| compound | space group | system | functional | remark | DFT-r2SCAN energy of side-by-side CO<sub>2</sub> dissociation products [eV] |
|---|---|---|---|---|---|
| Rb2SnAs2 | Ibam | (010) surface | r2SCAN | on (010), C nearest to As, O to As and Rb | 1.30 |
| Ta<sub>6</sub>TiW<sub>5</sub> (001) surface | No. 71 | - | r2SCAN | on the TiTa2W side of (001), C next to Ta, Ti and W, O to Ta and Ti | -5.48 |
| As<sub>4</sub>SiSnZn<sub>2</sub> (100) surface | No. 82 | - | r2SCAN | on (100), C next to Zn, O to Sn and Zn | 0.27 |
| Al<sub>2</sub>CeZn<sub>2</sub> (112) surface | No. 139 | - | r2SCAN | on (112), C next to Al and Ce, O to Al, Ce and Zn | -1.21 |
| FeNi7 | Fm-3m | (111) surface | r2SCAN | on the FeNi3 side of (111), next to Fe and Ni | -0.63 |
| KPdSn<sub>3</sub> (001) surface | No. 107 | - | r2SCAN | on the first side of (001), C next to Pd, O to K, Pd and Sn | 0.32 |
| RuSn<sub>4</sub>Tl (010) surface | No. 63 | - | r2SCAN | on (010), C nearest to Tl, O to Sn | 1.21 |
| TiFeNi6 | P4/mmm | (201) surface | r2SCAN | on (201), C next to Ni, O to Ni and Ti | -2.25 |
| CuAu-ordered GaInSb<sub>2</sub> (100) surface | - | - | r2SCAN | on the GaSb side of (100), C next to Ga, O to Ga and Sb | 1.05 |
| SrCu2Sn2 | C2/m | (40-1) surface | r2SCAN | on (40−1), C next to Sr, O to Sn and Sr | -0.47 |
| As<sub>4</sub>BeCdSn<sub>2</sub> (102) surface | No. 121 | - | r2SCAN | on (102), C nearest to Sn, O to As and Be | 0.45 |
| Ca<sub>2</sub>Hg<sub>7</sub> (0001) surface | No. 164 | - | r2SCAN | on (0001), C nearest to Hg, O to Ca and Hg | 1.66 |
| Sm4RhCu3 | Pmm2 | (001) surface | r2SCAN | on the first side of (001), nearest to Cu | -3.42 |
| CaCu<sub>3</sub>Pd<sub>2</sub> (11-21) surface | No. 191 | - | r2SCAN | on (11−21), C next to Ca, Cu and Pd, O to Ca and Cu | -1.28 |
| As<sub>2</sub>CuGa<sub>3</sub>Te<sub>2</sub> (114) surface | No. 115 | - | r2SCAN | on (114), C next to Ga, O to As and Ga | 1.25 |